With HSE06 hybrid DFT, we obtain for tetragonal AuGaHf4 (I422) an average volume per atom of 20.3 Å³/atom.

With PET-OMat-S (machine-learned potential), we obtain for tetragonal NbSnTi2 (P4/mmm) a bulk modulus B_0 of 117 GPa.

With HISS, we obtain for trigonal Hf6N2O (P-31m) (P = 2.5 GPa) a DOS within ~0.2 eV of E_F of 0.483 states/eV per atom.

Calculations on orthorhombic AlRu7 (Fmm2) with MACE-MPA-0 (machine-learned potential) yield an average volume per atom of 14.0 Å³/atom.

Calculations on tetragonal LaO8Si2Ta (I-4m2) with LAK yield a theoretical lowest direct bandgap of 3.683 eV.

With DFT (PBEsol), we obtain for orthorhombic AlO4W (Cmmm) a DOS within ~0.2 eV of E_F of 0.218 states/eV per atom, a G_Hill of 143.3 GPa, a Young's modulus (Voigt–Reuss–Hill average) of 361.9 GPa, a Voigt-Reuss-Hill Poisson ratio ν_VRH of 0.262, a v_L (polycrystal) of 7.626 km s⁻¹ and a transverse elastic wave velocity in the polycrystal of 4.329 km s⁻¹.

With rev-vdW-DF2, we obtain for tetragonal NbPt2 (I4/mmm) a heat of formation of -0.70 eV atom⁻¹.

Calculations on hexagonal MoPZr (P-62m) with DFT (PBEsol) yield a unit cell dimension a of 6.884 angstrom, a c lattice constant of 3.418 angstrom, a ρ of 7.747 g/cm^3 and a mean distance to the closest neighbouring atom of 2.565 angstrom.

Calculations on tetragonal AuLa2LiO2Se2 (P-4m2) ((001) in-plane biaxial strain of +2.4%) with TM yield an E_strain of 8.147 meV atom⁻¹ and a mean in-plane stress (negative in compression) of 2.854 GPa.

With DFT (PBEsol), we obtain for orthorhombic Al4InN5 (Imm2) a transverse elastic wave velocity in the polycrystal of 4.882 km s⁻¹ and a Debye temperature from elastic constants of 720.0 K.

With HSE06+BSE, we obtain for K2NiF4-type F4K2Zn a lowest direct exciton binding energy of 2.038 eV, an excitation energy of the lowest-lying bright excitonic state of 6.667 eV and a refractive index at λ = 589 nm from the Bethe–Salpeter equation of 1.518.

Calculations on TiRuAs (P-62m) with WC (remark: doubtful: it includes the strain energy of another functional's geometry) yield a heat of formation of -0.73 eV atom⁻¹.